DFT results

According to DFT (r2SCAN), rhombohedral La2Au (R-3m) (on the lattice of La2Rh) has a D(E) averaged from about 0.2 eV below to about 0.2 eV above E_F of 1.099 states/eV per atom, a mean magnitude of the group velocity on the Fermi surface of 3.438 10⁵ m/s, a direction-averaged Drude plasma frequency of 3.561 eV, an intraband plasma frequency ω_p (E ∥ ab) of 3.517 eV, a Drude ħω_p (c-axis component) of 3.649 eV and a product of resistivity and electron mean free path, averaged over directions of 16.09 10⁻¹⁶ Ω m². According to MS2, cubic ScCu4In (F-43m) has a D(E) averaged from about 0.2 eV below to about 0.2 eV above E_F of 0.104 states/eV per atom. As measured, FeTe (P4/nmm) has an ordered moment of 2.3 μB (for Fe, approximate). According to DFT (r2SCAN), FeTe (P63/mmc) has a D(E) averaged from about 0.2 eV below to about 0.2 eV above E_F of 0.846 states/eV per atom, a mean magnitude of the group velocity on the Fermi surface of 3.598 10⁵ m/s, a spin polarization near the Fermi level of -42.56 % and a maximum local spin moment of 2.893 μ_B. According to r2SCAN-L, orthorhombic CaAu (Cmcm) has a D(E) averaged from about 0.2 eV below to about 0.2 eV above E_F of 0.599 states/eV per atom and a mean magnitude of the group velocity on the Fermi surface of 5.201 10⁵ m/s.